formula; space group; theory; remark; highest zone-center phonon frequency [cm-1]
cubic ScRhS; F-43m, #216; PBEsol; without LO-TO splitting; 255
orthorhombic W2Ru; Cmmm, #65; MACE-MPA-0 (machine-learned potential); without LO-TO splitting; 177